Simulation summary

## LaMg3Rh4 [P4/mmm, no. 123]
r2SCAN results
resistivity–mean free path product along the worst axis: 12.2 ×10⁻¹⁶ Ω m²